DFT results

Q: What does r²SCAN give for the (111) surface of La2Ir2O7 (Fd-3m)?
A: The E_surf is 1.13 J m-2.